Simulation summary

With LAK on r2SCAN geometries, we obtain for a Ga atom (neighbours O at 1.82, 1.82 and 1.87 Å; nearest metal In at 2.97 Å; 1.96 Å from the defect) with the most spin in its sphere at an O vacancy (charge +1; the missing O was bonded to 2 In and 1 Ga; nearest metals In at 2.0 Å, Ga at 2.0 Å, In at 2.7 Å, Ga at 2.9 Å and Zn at 3.3 Å) in low-density a-InGaZnO₄ (ρ = 5.53 g/cm³) (remark: a learned potential made the glass; this form is never the stable one in HSE06) a local s spin magnetization inside the PAW sphere of 0.048 electrons, a p-projected spin density integrated over the atomic PAW sphere of 0.075 electrons and a d spin density integrated over the atom's PAW sphere of 0.013 electrons.
Calculations on an O atom (neighbours Ga at 1.83 Å (which has 4 O), Zn at 1.93 Å (3 O), In at 2.07 Å (5 O); 3.49 Å from the defect) at an O vacancy holding one H (charge 0; as H on metal; the missing O was bonded to 1 In, 1 Ga and 2 Zn; nearest metals Zn at 1.7 Å, Zn at 1.9 Å, Ga at 2.2 Å, In at 2.3 Å and Zn at 2.8 Å) in amorphous In-Ga-Zn oxide (In:Ga:Zn = 1:3:6) with LAK on r2SCAN geometries (remark: a learned potential made the glass; it may ionize in a larger cell; this form is never the stable one in HSE06) yield a local s spin magnetization inside the PAW sphere of 0.003 electrons and a p-projected spin density integrated over the atomic PAW sphere of 0.032 electrons.
Calculations on an H atom (neighbours Ga at 1.62 Å (which has 4 O), Ga at 2.13 Å (3 O); nearest O at 2.60 and 2.74 Å) at an O vacancy holding one H (charge 0; as H on metal; the missing O was bonded to 3 Ga; nearest metals Ga at 1.8 Å, Ga at 2.0 Å, Ga at 2.2 Å, Ga at 3.2 Å and Ga at 3.3 Å) in amorphous Ga2O3 with LAK on r2SCAN geometries (remark: a learned potential made the glass; this form is never the stable one in HSE06) yield a local s spin magnetization inside the PAW sphere of 0.008 electrons.
Calculations on a Zn atom (neighbours O at 1.89, 1.95 and 1.96 Å; nearest metal Ga at 2.94 Å; 3.89 Å from the defect) at an O vacancy (charge +1; the missing O was bonded to 1 Ga and 3 Zn; nearest metals Ga at 1.9 Å, Zn at 2.2 Å, Zn at 2.3 Å, Zn at 2.5 Å and Zn at 3.5 Å) in non-crystalline Ga-Zn oxide of metal composition Ga:Zn = 1:2 with HSE06 on r2SCAN geometries (remark: a learned potential made the glass; it may ionize in a larger cell; this form is never the stable one in HSE06) yield a local s spin magnetization inside the PAW sphere of 0.006 electrons, a p-projected spin density integrated over the atomic PAW sphere of 0.002 electrons and a d spin density integrated over the atom's PAW sphere of 0.000 electrons.
With LAK on r2SCAN geometries, we obtain for an In atom (neighbours O at 2.03, 2.09, 2.10, 2.19 and 2.29 Å; nearest metal Zn at 3.12 Å; 4.39 Å from the defect) at an O vacancy (charge +1; the missing O was bonded to 3 Ga; nearest metals Ga at 1.8 Å, Ga at 2.4 Å, Ga at 2.8 Å, Ga at 2.9 Å and Ga at 3.1 Å) in a-InGaZnO (In:Ga:Zn = 1:4:1) (remark: a learned potential made the glass; this form is never the stable one in HSE06) a local s spin magnetization inside the PAW sphere of 0.002 electrons, a p-projected spin density integrated over the atomic PAW sphere of 0.002 electrons and a d spin density integrated over the atom's PAW sphere of 0.001 electrons.
With DFT (r2SCAN), we obtain for a Ga atom (neighbours O at 1.86, 1.91 and 2.07 Å; nearest metal Zn at 3.17 Å; 1.57 Å from the defect) with the most spin in its sphere at an O vacancy (charge +1; the missing O was bonded to 2 Ga and 1 Zn; nearest metals Ga at 1.6 Å, Zn at 2.6 Å, Ga at 2.7 Å, Ga at 3.1 Å and Zn at 3.2 Å) in non-crystalline Ga-Zn oxide of metal composition Ga:Zn = 1:1 (remark: a learned potential made the glass; this form is never the stable one in HSE06) a local s spin magnetization inside the PAW sphere of 0.210 electrons, a p-projected spin density integrated over the atomic PAW sphere of 0.118 electrons and a d spin density integrated over the atom's PAW sphere of 0.000 electrons.
With LAK on r2SCAN geometries, we obtain for an O atom (neighbours Ga at 1.95 Å (which has 5 O), Zn at 2.08 Å (4 O), In at 2.15 Å (4 O), In at 2.46 Å (6 O); 2.68 Å from the defect) at an O vacancy (charge +1; the missing O was bonded to 1 In, 1 Ga and 1 Zn; nearest metals Ga at 1.7 Å, Zn at 2.0 Å, In at 2.1 Å, In at 3.3 Å and Zn at 3.4 Å) in a-InGaZnO (In:Ga:Zn = 2:1:2) (remark: a learned potential made the glass; the structure isn't a minimum in HSE06; this form is never the stable one in HSE06) a local s spin magnetization inside the PAW sphere of 0.006 electrons and a p-projected spin density integrated over the atomic PAW sphere of 0.082 electrons.
With HSE06 on r2SCAN geometries, we obtain for an O atom (neighbours Ga at 1.85 Å (which has 3 O), Ga at 1.91 Å (5 O), Zn at 1.95 Å (4 O); 2.86 Å from the defect) at an O vacancy (charge +1; the missing O was bonded to 3 Ga; nearest metals Ga at 1.7 Å, Ga at 1.8 Å, Ga at 2.3 Å, Ga at 3.4 Å and Ga at 3.4 Å) in non-crystalline Ga-Zn oxide of metal composition Ga:Zn = 5:1 (remark: a learned potential made the glass; this form is never the stable one in HSE06) a local s spin magnetization inside the PAW sphere of 0.007 electrons and a p-projected spin density integrated over the atomic PAW sphere of 0.067 electrons.